Computed values

With PBEsol, we obtain for a neutral Cd vacancy defect (Vac(Cd)) (site 3 of 4) in Cd6S5Se (Pmmm) (24-site supercell) a theoretical HOMO-LUMO gap of 0.000 eV.
Calculations on an Al atom occupying a Zn lattice site (Al(Zn)) (site 1 of 3) in MgZnSSe (Cm) (site fraction 1/9) with HSE06 yield a theoretical largest energy gap near the Fermi level of 3.071 eV and a theoretical HOMO-LUMO gap of 0.000 eV.
With PBEsol, we obtain for Fe3Ir3Co8 (Cmmm) an enthalpy of formation of 0.03 eV/atom.
Calculations on a neutral Sb antisite on the Bi site (Sb(Bi)) (site 1 of 2) in GeBiSbTe4 (P2) (28-site supercell) with HISS (remark: doubtful) yield a theoretical largest energy gap near the Fermi level of 0.460 eV and a theoretical HOMO-LUMO gap of 0.460 eV. When undoped GeBiSbTe4 (trigonal, R-3m) is measured, the band gap is 0.2 eV.
Calculations on a N atom occupying an O lattice site (N(O)) (next to 2 Cd, 1 Ga and 1 In) in CdInGaO4 (Cm) (site fraction 1/16) with LDA (remark: doubtful: it includes the strain energy of another functional's geometry) yield a substitution energy E_sub of 4.32 eV.
With GAM, we obtain for Ag2Cu7 (110) (Immm) (8.4 Å slab) a theoretical E_g of 0.00 eV.
With r2SCAN+SOC, we obtain for an Ag atom occupying an Au lattice site (Ag(Au)) (next to 8 Au and 4 Mo) in MoNiAu2 (P4mm) (site fraction 1/16) (remark: doubtful: the cells may differ in a second way, such as a distortion that only some of them made, so their differences needn't come from the stated change) a density of states within about 0.4 eV of the Fermi energy of 0.622 states/eV per atom.
With r2SCANh, we obtain for Ba2LuBiO6 (C2/m) a theoretical largest energy gap near the Fermi level of 3.306 eV and a theoretical HOMO-LUMO gap of 3.306 eV.
Calculations on BaIr2Sn2 (010) (Fddd) (11.5 Å slab) with r2SCAN+D3(BJ) yield a specific surface energy of 1.23 J/m².
Calculations on a N atom occupying an O lattice site (N(O)) (site 5 of 7) in BaH2SiP4O14 (P-1) (doped with 3.57% nitrogen) with HSE06 (remark: doubtful: the result may have an error that comes from the set-up or the analysis) yield a max. atomic spin moment m_s of 0.302 Bohr magnetons.
Calculations on In7P6As (R3m) with PBEsol yield a Voigt–Reuss–Hill shear modulus of 31.40 GPa, a Young's modulus (Voigt–Reuss–Hill average) of 81.14 GPa, a second-order elastic constant C11 of 113.8 GPa and a second-order elastic constant C12 of 44.08 GPa.
Calculations on CdSn4Te5 (110) (I4) (20.9 Å slab) with PBEsol yield a workfunction of 4.35 eV.